Computed values

When ZrTi2Al (No. 38) is calculated with r²SCAN, the volume per atom is 18.2 A^3/atom.

When Mg(IO3)2·4H2O (No. 14) is calculated with r2SCAN+rVV10, the minimum hydrogen–oxygen bond distance d_min is 0.98 angstrom, the minimum iodine–oxygen bond distance d_min is 1.81 angstrom and the minimum magnesium–oxygen bond distance d_min is 2.01 angstrom.

When Mo3B (No. 63) is calculated with r²SCAN, the ρλ along the worst axis is 14.3 ×10⁻¹⁶ Ω m².

When GaPoCl (No. 58) is calculated with r2SCAN+rVV10, the electron occupation of the 4s subshell per gallium atom is 1.1, the occupied Ga 4s band center relative to the valence band maximum is -6.32 eV, the electron occupation of the 4p subshell per gallium atom is 1.8, the electron occupation of the 6p subshell per polonium atom is 3.9, the occupied Po 6p band center relative to the valence band maximum is -2.12 eV and the electron occupation of the 3p subshell per chlorine atom is 5.5.

When Sc3Cu4Ga4 (Immm) is calculated with r²SCAN, the electron occupation of the 3d subshell per scandium atom is 1.8, the occupied Sc 3d band center relative to the Fermi level is -1.71 eV, the electron occupation of the 3d subshell per copper atom is 9.7, the occupied Cu 3d band center relative to the Fermi level is -3.31 eV, the electron occupation of the 4s subshell per gallium atom is 1.3 and the occupied Ga 4s band center relative to the Fermi level is -6.63 eV.

We ran r²SCAN on MnSb2S4 (No. 62) and found that its average spin moment per Mn atom including induced moments is 5 Bohr magnetons.

We ran r²SCAN on FePd13 (No. 12) and found that its D(EF) is 1.00 per eV per atom.

When C10H16N2O9S3 (No. 2) is calculated with r2SCAN+rVV10, the electron effective mass along a direction 2° from [01−1] is 6.6 m0 and the electron eff. mass (9° off the (100) normal) is 48 m0.

When Mn2CoSi (No. 139) is calculated with r²SCAN, the intensity reflection coefficient at 450 nm is 48 %, the intensity reflection coefficient at 550 nm is 46 %, the intensity reflection coefficient at 633 nm is 50 % and the intensity reflection coefficient at 650 nm is 51 %.

We ran r²SCAN on CdGaBO4 (No. 82) and found that its main component Vzz of the EFG tensor at B is 0.041 ×10²¹ V/m², its boron electric field gradient (EFG) asymmetry parameter is 0.00, its modulus of the boron nuclear quadrupole coupling e²Qq/h is 0.040 MHz, its highest B NQR frequency is 0.020 MHz, its main component Vzz of the EFG tensor at O is -7.68 ×10²¹ V/m² and its oxygen electric field gradient (EFG) asymmetry parameter is 0.90.

When C8H5F2N3S (No. 14) is calculated with r2SCAN+rVV10, the electron occupation of the 2p subshell per carbon atom is 2.6, the occupied C 2p band center relative to the valence band maximum is -5.65 eV, the electron occupation of the 1s subshell per hydrogen atom is 0.6, the occupied H 1s band center relative to the valence band maximum is -6.88 eV, the electron occupation of the 2p subshell per nitrogen atom is 3.6 and the occupied N 2p band center relative to the valence band maximum is -4.79 eV.

When orthorhombic antiperovskite Ca3SiO (No. 62) is calculated with r²SCAN, the ΔHf is -1.64 eV per atom.

We ran r²SCAN on TmRu2Ge2 (No. 139) and found that its mean Tm Bader volume is 15.7 Å^3, its mean Ru Bader volume is 18.9 Å^3 and its mean Ge Bader volume is 16.5 Å^3.

When Y3Zn3Al2 (No. 63) is calculated with r²SCAN, the elastic modulus c44 is 43.9 GPa, the elastic modulus c55 is 63.1 GPa and the elastic modulus c66 is 57.3 GPa.

We ran r²SCAN on LaIr3P (No. 107) and found that its minimum iridium–phosphorus bond distance d_min is 2.27 angstrom and its minimum lanthanum–iridium bond distance d_min is 3.00 angstrom.

We ran r²SCAN on La2O2(SeO3) (Pc) and found that its ΔHf is -2.75 eV per atom.

We ran r2SCAN+rVV10 on La6Sb2AsSe3 (C2/m) and found that its main component Vzz of the EFG tensor at Sb is 1.52 ×10²¹ V/m², its antimony electric field gradient (EFG) asymmetry parameter is 0.10, its modulus of the antimony nuclear quadrupole coupling e²Qq/h is 20.0 MHz, its highest Sb NQR frequency is 5.99 MHz, its main component Vzz of the EFG tensor at As is 1.30 ×10²¹ V/m² and its arsenic electric field gradient (EFG) asymmetry parameter is 0.25.

When Ag5Sb4 (No. 139) is calculated with r²SCAN, the volume per atom is 21.9 A^3/atom.

We ran r2SCAN+rVV10 on Li3CeTe3 (No. 148) and found that its magnitude of the spin contribution to the cerium magnetic moment in the presence of SOC is 1.03 Bohr magnetons.

We ran r2SCAN+U on CaV3O8 (C2/m) and found that its effective density of states at the valence band edge at room temperature is 4.9e+20 per cm³, its energy offset ΔE to the next same-spin valence band is 0.92 eV and its energy spacing ΔE between the α- and β-spin valence-band tops is 1.00 eV.

When La2Ni4Ge3Si (No. 115) is calculated with r²SCAN, the La-5d N(EF) per eV per La atom is 0.72, the La-4f N(EF) per eV per La atom is 0.082, the Ni-3d N(EF) per eV per Ni atom is 0.65, the Ge-4s N(EF) per eV per Ge atom is 0.025, the Ge-4p N(EF) per eV per Ge atom is 0.45 and the Si-3p N(EF) per eV per Si atom is 0.28.

When ScPd4Au4 (No. 139) is calculated with r²SCAN, the mean Sc Bader volume is 9.8 Å^3, the mean Pd Bader volume is 16.1 Å^3 and the mean Au Bader volume is 18.3 Å^3.

We ran r²SCAN on Zr2TiNb (Fm-3m) and found that its magnetization M is 0.19 μB/atom.

When Cr2Pt9Ga (No. 123) is calculated with r²SCAN, the site-projected magnetic moment of Cr is 3.09 Bohr magnetons.